First-principles data

silicon, In–In complex (In_Si–In_Si), charge -1, spin 1/2, about D3d symmetry, nucleus: Si with 4 Si at 2.34 to 2.36 Å, 5.83 Å from the atom with the most spin, mean of 6 alike by PBEsol on HSE06 geometries -> atomic spin population (Voronoi partitioning) 0.014 electrons